Computed values

We ran DFT (PBEsol) on Cs3RbNa2P2 in No. 156 and found that its bulk modulus is 10 GPa. We ran DFT (PBEsol) on ZrTiCl6 in No. 225 (remark: not the ground state) and found that its bulk modulus is 41 GPa. We ran PET-MAD-S 1.6 (machine-learned potential) on TaNbAg in No. 129 and found that its bulk modulus is 134 GPa. When Ni2AuSn in No. 139 is calculated with DFT (PBEsol), the bulk modulus is 172 GPa. We ran DFT (PBEsol) on La2CoAg3Si4 in No. 21 (remark: not the ground state) and found that its bulk modulus is 113 GPa. When Na2InGaSe4 in I-42m is calculated with PET-MAD-S 1.6 (machine-learned potential), the bulk modulus is 34 GPa. When CuAuSn in No. 166 is calculated with DFT (PBEsol), the bulk modulus is 102 GPa. When CsLiSe in No. 129 is calculated with DFT-LDA, the bulk modulus is 25 GPa. We ran r2SCAN meta-GGA on La2O3 in No. 167 and found that its bulk modulus is 107 GPa. When La2O3 (A-type hexagonal, P-3m1) is measured, the bulk modulus is 113 GPa. We ran DFT (PBEsol) on Ga4PAs2Sb in No. 160 and found that its bulk modulus is 66 GPa. We ran MACE-MPA-0 (machine-learned potential) on Th4SiGe3Se4 in C2/m and found that its bulk modulus is 91 GPa. We ran HSE06 hybrid DFT on ZrAuCuIn in F-43m and found that its bulk modulus is 130 GPa. We ran SevenNet-0 (machine-learned potential) on FeRuSi8 in No. 65 and found that its bulk modulus is 111 GPa. When Ca8SnGeP2 in No. 139 is calculated with DFT (PBEsol), the bulk modulus is 41 GPa. We ran MACE-MPA-0 (machine-learned potential) on Cd7S3Te4 in No. 44 and found that its bulk modulus is 39 GPa. We ran EAM (force field) on TiMo2Pt in P42/mmc and found that its bulk modulus is 210 GPa. When TiIr5P in No. 123 is calculated with DFT (PBEsol), the bulk modulus is 312 GPa. We ran PET-MAD-S 1.6 (machine-learned potential) on BaCaF4 in No. 36 and found that its bulk modulus is 46 GPa. When BaCuZnGa in No. 160 is calculated with SevenNet-0 (machine-learned potential), the bulk modulus is 45 GPa. When YMgPt2Sb2 in No. 115 is calculated with PET-OMAD-S (machine-learned potential), the bulk modulus is 102 GPa. We ran DFT (PBEsol) on K2BaSrI6 in No. 12 and found that its bulk modulus is 13 GPa. We ran DFT (PBEsol) on CsKGeCl6 in No. 216 and found that its bulk modulus is 13 GPa. We ran MACE-MPA-0 (machine-learned potential) on Cd2AlBiO6 in No. 146 and found that its bulk modulus is 127 GPa. We ran PET-MAD-S 1.6 (machine-learned potential) on Cu2InGaTe4 in No. 121 and found that its bulk modulus is 50 GPa.